We ran DFT-HSE06 on an Au substitutional on Zr (Au_Zr) in monoclinic zirconium(IV) oxide in P2_1/c (charge +2, spin 1/2, about C1 symmetry, nucleus: Au with 6 O at 1.96 to 2.07 Å, part of the defect, 2.89 Å from the atom with the most spin) (remark: transition-metal guests' couplings missed their lab check) and found that its ¹⁹⁷Au isotropic hyperfine coupling constant is -2.74 MHz and its b(¹⁹⁷Au) (A_∥ = A_iso + 2b) is -0.10 MHz.